Within rev-vdW-DF2, Pb6TeSe3Br4 in P1, #1 (remark: doubtful: it includes the strain energy of another functional's geometry) is found to have a ΔE_mix vs. C2/m Pb3Te2Br2 and C2/m Pb3Se2Br2 of 4.210 meV atom⁻¹.

Pb6Te3SeBr4 in P1, #1 was studied in optPBE-vdW (remark: doubtful: it includes the strain energy of another functional's geometry), where its ΔE_mix vs. C2/m Pb3Te2Br2 and C2/m Pb3Se2Br2 equals 3.930 meV atom⁻¹.

Pb3TeSeBr2 in P-1, #2 was studied in optPBE-vdW (remark: doubtful: it includes the strain energy of another functional's geometry), where its ΔE_mix vs. C2/m Pb3Te2Br2 and C2/m Pb3Se2Br2 equals 8.137 meV atom⁻¹.